First-principles data

* Ba4 In1 Mg1 (space group P4/mmm), (110) face, 12.0 Å film: PBEsol (remark: doubtful) electronic DOS in a window of about ±0.2 eV centered on the Fermi energy 1.167 states/eV per atom